Simulation summary

Q: What does PBEsol give for Mn_6 on bare Si(100)-p(2×2) with tilted (buckled) dimers (lowest-energy geometry found, no chemical reaction with the support) (remark: the same calculation in r2SCAN+rVV10 missed its lab check; an atom lies within the surface; the program warned about an electronic state; the flat form isn't level)?
A: The cohesive energy per atom of the adsorbed cluster, including its bonding to the surface, vs. free atoms (positive = bound) is 3.84 eV and the dissociation energy into adsorbed 3-atom and 3-atom clusters is 1.61 eV.